r2SCAN molecular dynamics run on adsorbate-free Pt(111), one impact of a neutral 4 eV Xe atom, incidence angle 45° from the surface normal, impact parameters 1.69 and 0.41 Å to two top-layer Pt atoms, slab at 0 K (remark: not checked against measurements; one trajectory, not a mean) finished: outgoing kinetic energy of the scattered xenon projectile = 2.73 eV, E_f/Ei of the scattered Xe = 68.3 %, exit angle of the scattered Xe from the surface normal = 64 deg, scattering angle of reflected Xe relative to the incident direction = 71 deg